Calculated properties

[PBE+D3] cesium dichloroiodide (CsICl2) in R-3m, (11-20) surface plane, 9.0 Å film: EA = 3.53 eV
[PBEsol] In3NAs2 in Imm2, (100) surface plane, 6.0 Å film: EA = 4.38 eV
[WC] YScN2 in P4/mmm, (110) surface, 9.5 Å film: EA = 2.90 eV
[RPBE+D3] tin dioxide (SnO2) in P3221, (0001) surface plane, 14.6 Å film: EA = 5.40 eV [expt.: SnO2 (P42/mnm): electron affinity 4.8 eV]